Computed values

Within DFT-r2SCAN, SrCuMgGaS₄ in P3₁ is found to have a magnetic moment per atom of 0.0 Bohr magnetons per atom. ZrOsB in P-62m was studied in DFT-r2SCAN, where its magnetic moment per atom equals 0.0 Bohr magnetons per atom. Within DFT-r2SCAN, Mg₆Ni₁₆As₇ in Fm3̄m is found to have a magnetic moment per atom of 0.0 Bohr magnetons per atom. Within DFT-r2SCAN, Tl₄Ti₃O₈ in P3̄m1 is found to have a magnetic moment per atom of 0.0 Bohr magnetons per atom. Within DFT-r2SCAN, W₃Ni₄Pt₂ in P2₁/m is found to have a magnetic moment per atom of 0.0 Bohr magnetons per atom. AlAs2O6 in P63 was studied in DFT-r2SCAN, where its magnetic moment per atom equals 0.0 Bohr magnetons per atom. Sc₁₇RuMo₃O₃₆ in P1 was studied in DFT-r2SCAN, where its magnetic moment per atom equals 0.1 Bohr magnetons per atom. Within DFT-r2SCAN, Ti₃Si₂ in P6₃22 (remark: the magnetic order is undecided) is found to have a magnetic moment per atom of 0.0 Bohr magnetons per atom. Na4TiTeSe3 in P21 was studied in r²SCAN+rVV10, where its magnetic moment per atom equals 0.0 Bohr magnetons per atom. Within DFT-r2SCAN, Zr₂WC₃ in C2/m is found to have a magnetic moment per atom of 0.0 Bohr magnetons per atom. AmF2 in Pnma was studied in DFT-r2SCAN, where its magnetic moment per atom equals 0.0 Bohr magnetons per atom. Within DFT-r2SCAN, La₃GeTe₂ in I4/mmm is found to have a magnetic moment per atom of 0.0 Bohr magnetons per atom.